GeSi$_3$C$_3$Sn in R3m; HSE06; min. optical phonon freq. at Γ (imag. as negative) 84.49 1/cm
intermetallic V$_4$Rh in I4/m; SevenNet-l3i5 (machine-learned potential); min. optical phonon freq. at Γ (imag. as negative) 91.87 1/cm
hcp Ar in P63/mmc, at 8 GPa; rVV10; min. optical phonon freq. at Γ (imag. as negative) 83.53 1/cm
Ti$_4$Ni$_4$In$_2$BiSb in I$\bar{4}$, (001) in-plane biaxial strain of -1%; r²SCAN; min. optical phonon freq. at Γ (imag. as negative) 91.84 1/cm
Ta-Nb-W-Ru compound Ta2NbWRu2 in Cmmm; HSE06; min. optical phonon freq. at Γ (imag. as negative) 100.9 1/cm
NaCaAt$_3$ in P6$_3$/mmc, at p = 1 GPa; PBEsol; min. optical phonon freq. at Γ (imag. as negative) -73.42 1/cm; mean clamped-ion dielectric constant 4.536; mean long-wavelength refractive index 2.130
strontium magnesium hydride (SrMg$_2$H$_6$) in P4/mmm, at p = 8 GPa; N12; min. optical phonon freq. at Γ (imag. as negative) 186.8 1/cm; mean clamped-ion dielectric constant 3.754; mean long-wavelength refractive index 1.938; Δn (n$_e$ − n$_o$) -0.140
tellurium trioxide (TeO$_3$) in R$\bar{3}$c, +3% strain along the [0001] axis, no transverse cell relaxation; PBEsol; min. optical phonon freq. at Γ (imag. as negative) 190.6 1/cm
ordered GaP$_{0.2}$As$_{0.6}$Sb$_{0.2}$ in Imm2; r²SCAN; min. optical phonon freq. at Γ (imag. as negative) 54.59 1/cm; direction-averaged lattice contribution to the thermal conductivity at 300 K 22.91 W m⁻¹ K⁻¹; lattice thermal conductivity (κ$_{xx}$ + κ$_{yy}$ + κ$_{zz}$)/3 at 300 K with one isotope per element 23.36 W m⁻¹ K⁻¹
lithium copper vanadium selenide (LiCu$_2$VSe$_4$) in P$\bar{4}$2m; PBEsol; min. optical phonon freq. at Γ (imag. as negative) 70.01 1/cm
YCoSn2 in Cmcm; MACE-MPA-0 (machine-learned potential); min. optical phonon freq. at Γ (imag. as negative) 62.46 1/cm
ordered In$_{0.5}$Ga$_{0.5}$P$_{0.5}$Sb$_{0.5}$ in Pmm2, +3% [100] uniaxial strain; PBEsol; min. optical phonon freq. at Γ (imag. as negative) 30.97 1/cm